Relaxed structures from a DFT study of an O vacancy near the interface of SiO2 on the polar faces of 4H-SiC

They can include metastable forms and reference structures, such as a clean host or a free molecule. Learned potentials proposed many of the starting structures, and made any amorphous part.

A reaction's end (C91H10O63Si120), relaxed in r2SCAN under constraints:
284
Lattice="11.0972 0 0 -0.4268 11.089 0 -0.8096 0.6209 25.9901" pbc="T T T"
C 4.045 4.645 0.524
C 4.922 1.633 0.653
C 9.976 3.075 0.745
C 6.141 6.865 0.711
C 3.146 7.623 0.659
C 8.261 9.037 0.71
C 10.827 0.136 0.761
C 7.926 1.028 0.783
C 1.871 2.397 0.764
C 7.012 3.894 0.8
C 9.195 6.059 0.818
C 0.167 8.303 0.817
C 5.283 9.813 0.792
C 2.296 10.566 0.756
C 1.032 5.364 0.875
Si 3.611 2.906 1.243
Si 2.713 5.855 1.24
Si 0.606 3.667 1.34
Si 5.719 5.135 1.317
Si 7.854 7.321 1.344
Si 4.854 8.085 1.349
Si 7.01 10.318 1.298
Si 1.442 0.681 1.383
Si 6.574 2.179 1.379
Si 8.723 4.323 1.401
Si -0.177 6.562 1.43
Si 1.875 8.824 1.359
Si 9.974 9.512 1.382
Si 4.014 11.044 1.367
Si 9.617 1.389 1.497
C 3.612 2.907 3.171
C 5.726 5.121 3.215
C 2.787 5.864 3.193
C 7.874 7.324 3.232
C 4.875 8.08 3.233
C 1.897 8.815 3.246
C 7.024 10.316 3.208
C 4.024 11.042 3.247
C 1.458 0.677 3.264
C 9.593 1.405 3.332
C 6.581 2.16 3.258
C 0.605 3.613 3.254
C 8.731 4.365 3.271
C -0.237 6.596 3.306
C 9.991 9.537 3.264
Si 2.329 4.142 3.826
Si 6.588 8.575 3.845
Si 6.16 0.435 3.873
Si 3.175 1.188 3.861
Si 0.204 1.914 3.92
Si 8.292 2.645 3.9
Si 5.299 3.399 3.859
Si 10.448 4.859 3.892
Si 7.437 5.602 3.863
Si 4.455 6.352 3.863
Si 1.493 7.075 3.866
Si 9.58 7.814 3.896
Si 3.599 9.312 3.876
Si 0.612 10.036 3.887
Si 8.721 10.765 3.902
C 2.339 4.131 5.746
C 6.59 8.572 5.747
C 6.165 0.424 5.766
C 3.181 1.18 5.767
C 0.198 1.904 5.802
C 8.294 2.641 5.781
C 5.309 3.391 5.76
C 10.442 4.858 5.779
C 7.444 5.604 5.757
C 4.464 6.354 5.762
C 1.492 7.083 5.765
C 9.579 7.821 5.783
C 3.606 9.31 5.773
C 0.618 10.038 5.784
C 8.722 10.767 5.786
Si 1.477 0.677 6.41
Si 9.579 1.405 6.395
Si 6.583 2.146 6.388
Si 3.608 2.901 6.396
Si 0.637 3.636 6.388
Si 8.73 4.37 6.382
Si 5.734 5.12 6.379
Si 2.763 5.852 6.392
Si -0.219 6.588 6.379
Si 7.865 7.336 6.375
Si 4.887 8.076 6.388
Si 1.905 8.806 6.399
Si 10.008 9.542 6.407
Si 7.015 10.286 6.403
Si 4.033 11.034 6.399
C 1.48 0.679 8.303
C 9.579 1.4 8.271
C 6.584 2.135 8.273
C 3.615 2.893 8.298
C 0.645 3.636 8.271
C 8.733 4.365 8.263
C 5.732 5.118 8.263
C 2.762 5.85 8.294
C -0.212 6.59 8.26
C 7.864 7.34 8.253
C 4.89 8.075 8.284
C 1.908 8.806 8.293
C 10.013 9.545 8.295
C 7.017 10.288 8.298
C 4.036 11.029 8.299
Si 9.165 6.122 8.841
Si 7.877 0.926 8.927
Si 4.885 1.66 8.949
Si 1.911 2.409 8.935
Si 10.042 3.115 8.863
Si 6.997 3.865 8.853
Si 4.037 4.616 8.929
Si 1.055 5.355 8.921
Si 6.167 6.839 8.903
Si 3.191 7.575 8.927
Si 0.2 8.309 8.913
Si 8.3 9.054 8.915
Si 5.312 9.793 8.934
Si 2.333 10.532 8.927
Si -0.662 11.275 8.92
C 10.056 3.101 10.728
C 6.991 3.854 10.707
C 9.166 6.125 10.693
C 7.884 0.929 10.841
C 1.912 2.416 10.845
C 4.044 4.616 10.839
C 1.056 5.349 10.835
C 6.171 6.836 10.803
C 3.198 7.576 10.836
C 0.198 8.302 10.807
C 8.302 9.051 10.812
C 5.315 9.792 10.84
C 2.331 10.531 10.818
C -0.663 11.281 10.816
C 4.886 1.657 10.88
Si 8.738 4.36 11.121
Si 1.477 0.682 11.426
Si 5.777 5.098 11.406
Si -0.252 6.567 11.412
Si 7.887 7.305 11.405
Si 1.902 8.806 11.434
Si 10.019 9.549 11.413
Si 9.593 1.432 11.468
Si 6.612 2.169 11.466
Si 3.608 2.906 11.51
Si 0.609 3.628 11.47
Si 2.77 5.852 11.466
Si 4.907 8.067 11.476
Si 7.028 10.284 11.453
Si 4.026 11.005 11.489
C 8.747 4.342 12.847
C 1.484 0.682 13.287
C 5.823 5.084 13.29
C -0.277 6.538 13.317
C 7.909 7.275 13.305
C 1.887 8.801 13.313
C 10.024 9.563 13.287
C 7.031 10.281 13.343
C 6.627 2.178 13.405
C 0.574 3.63 13.429
C 2.793 5.865 13.374
C 4.927 8.06 13.423
C 4.026 10.986 13.412
C 9.592 1.457 13.454
C 3.593 2.923 13.474
Si 7.644 5.443 13.819
Si 8.363 2.883 13.904
Si 10.204 4.798 13.872
Si 4.564 6.304 13.937
Si 1.428 7.077 13.912
Si 9.605 7.819 13.866
Si 0.626 10.048 13.905
Si 6.177 0.424 13.968
Si 3.172 1.151 13.977
Si 0.233 1.879 14.014
Si 5.356 3.415 13.979
Si 2.262 4.197 14.042
Si 6.67 8.53 13.981
Si 3.567 9.223 14.044
Si 8.737 10.782 13.95
C 8.727 4.413 15.171
H 1.267 7.149 15.359
O 9.55 7.949 15.501
O 6.067 0.388 15.586
O 2.971 1.033 15.614
O 5.516 3.626 15.617
O 4.807 6.174 15.572
O 6.997 8.565 15.619
O 0.684 10.213 15.556
O 8.741 10.524 15.587
O 0.439 1.662 15.681
O 2.034 4.477 15.663
O 3.349 8.959 15.669
Si 8.497 9.01 16.147
Si 1.546 0.546 16.238
H 8.707 4.454 16.257
Si 5.211 4.925 16.534
Si 6.253 0.703 17.137
H 10.425 1.692 17.115
Si 2.431 5.148 17.082
O 2.454 6.761 17.101
Si 3.102 8.252 17.119
O 7.475 1.75 17.287
O 3.909 4.599 17.44
O 4.923 1.411 17.746
O 6.312 5.284 17.663
O 8.769 8.948 17.718
O 4.563 8.163 17.8
O 1.233 11.502 17.843
O 6.124 10.374 17.877
O 10.03 1.472 17.973
O 2.116 9.104 18.083
O 1.514 4.575 18.289
Si 8.616 2.105 18.369
O 8.75 3.728 18.498
Si 5.607 9.042 18.648
O 8.98 6.445 18.669
Si 8.416 7.95 18.932
Si 1.497 10.322 18.95
Si 4.618 2.187 19.133
O 6.804 8.034 19.065
O 3.058 2.59 19.234
Si 5.93 5.018 19.255
O 5.552 3.456 19.393
Si 8.74 5.04 19.447
Si 1.943 3.682 19.573
O 0.09 9.997 19.672
O 8.143 1.418 19.762
H 4.885 5.9 19.761
O 4.876 9.54 19.989
O 0.603 2.927 20.091
O 7.284 5.198 20.136
O 2.526 10.671 20.174
O 5.003 1.149 20.299
O 9.1 8.508 20.273
O 9.866 4.805 20.592
Si 4.077 10.753 20.676
O 2.48 4.661 20.793
Si -0.991 9.646 20.818
Si -0.468 3.495 21.153
Si 8.661 1.11 21.256
O 9.222 10.916 21.289
O 9.589 2.398 21.659
O 0.979 6.627 21.755
Si 1.724 5.233 22.096
O -0.226 8.992 22.096
O 7.356 0.92 22.209
O 4.519 10.657 22.23
O 0.519 4.081 22.365
Si 0.128 7.582 22.768
O 9.821 6.78 23.116
Si 5.617 11.524 23.069
O 2.503 5.451 23.492
H 0.025 4.389 23.584
O 5.223 1.595 23.801
O 8.395 4.41 24.016
O 1.07 7.762 24.082
O 4.082 3.693 24.238
O 9.637 2.069 24.294
Si 9.283 5.764 24.25
O 5.048 6 24.303
O 3.871 8.167 24.29
O 6.659 8.237 24.311
O 2.214 10.028 24.301
O 8.683 10.4 24.338
O 6.135 10.644 24.305
O -0.043 11.356 24.317
O 2.658 1.524 24.352
O -0.307 4.835 24.479
Si 3.666 5.17 24.639
Si 4.083 2.191 24.762
Si 5.276 7.521 24.842
Si 2.358 8.5 24.802
Si 7.297 9.681 24.855
Si 1.457 11.307 24.905
Si 9.583 11.677 24.891
Si 8.632 3.116 25.045
H 0.39 5.363 24.951
O 7.338 2.106 25.361
O 8.632 6.703 25.358
H 1.006 2.985 25.658
H 6.223 4.501 25.695
H -0.657 8.869 25.711
H 4.445 10.439 25.688
